Calculated properties

When kesterite-type SnCu2MgS4 is calculated with PBE+D3(BJ), the mean electron mass is 0.13 electron masses.
When Ge4SSe3 in Pm is calculated with LDA, the mean electron mass is 0.18 electron masses.
When GaAlP2 in No. 115 is calculated with PBEsol (remark: doubtful), the mean electron mass is 0.35 electron masses.
We ran PBE on a freestanding sheet of CuAuO4Cl2 and found that its mean electron mass is 1.35 electron masses.
We ran vdW-DF-cx on AlCuAsCl in No. 160 (-2.4% biaxial strain in the (0001) plane) and found that its mean electron mass is 0.21 electron masses.
When InGaAlN3 in P3m1 (+0.75% biaxial strain in the (0001) plane) is calculated with PBE, the mean electron mass is 0.15 electron masses.
We ran PBEsol on a sheet of LaLuGeI2 (+2.4% biaxial strain in its plane) and found that its mean electron mass is 0.26 electron masses.
When LiBiO3 (lithium bismuthate) in No. 167 (on the lattice of LiNbO3) is calculated with LDA, the mean electron mass is 0.55 electron masses.
We ran r²SCAN on NbPb2LuO6 in No. 123 (remark: doubtful) and found that its mean electron mass is 0.50 electron masses.
When InNbO4 in Cmc21 is calculated with PBE, the mean electron mass is 0.69 electron masses.
When Hf2SnZrSi4O16 in No. 71 (-2.4% biaxial strain in the (001) plane) is calculated with PBE, the mean electron mass is 0.64 electron masses.
We ran GLLB-SC on a sheet of GaSe and found that its mean electron mass is 0.17 electron masses.
When unstrained AlSb (zincblende, F-43m) is measured, the electron mass is 0.39 m_e (X minimum). We ran r²SCAN on AlSb in F-43m (+3% biaxial strain in the (001) plane, other dimensions held) (remark: doubtful: the result may have an error that comes from the set-up or the analysis) and found that its mean electron mass is 0.32 electron masses.
We ran PBEsol on HfTiO4 (hafnium titanate) in No. 26 (-1.5% biaxial strain in the (100) plane) and found that its mean electron mass is 1.51 electron masses.
We ran PBE+D3 on HgCd4S5 in No. 186 and found that its mean electron mass is 0.09 electron masses.
When GeSi3O8 in No. 81 (+2% uniaxial strain along [100]) is calculated with GLLB-SC, the mean electron mass is 0.69 electron masses.
When SrKCO3F in No. 187 is calculated with GLLB-SC, the mean electron mass is 0.65 electron masses.
We ran LDA on Zr2TiO6 in No. 71 (remark: doubtful) and found that its mean electron mass is 2.10 electron masses.
When Al10P8SbAs in Pm is calculated with r²SCAN (remark: doubtful), the mean electron mass is 0.33 electron masses.
When SiSe2 (silicon(IV) selenide) in No. 5 (+1% biaxial strain in the (001) plane) is calculated with PBEsol, the mean electron mass is 0.48 electron masses.
We ran SCAN on AlGa2PAs2 in No. 156 (-0.75% biaxial strain in the (11-20) plane) and found that its mean electron mass is 0.09 electron masses.
When W4Se5Te3 in No. 6 is calculated with PBE+D3(BJ) (remark: doubtful), the mean electron mass is 0.54 electron masses.
We ran PBEsol on ScInSiGeO7 in P1 (+2.4% biaxial strain in the (001) plane, other dimensions held) and found that its mean electron mass is 0.42 electron masses.
We ran mBJ on kyanite (Al2SiO5) in P-1 (at 4.5 GPa) and found that its mean electron mass is 0.46 electron masses.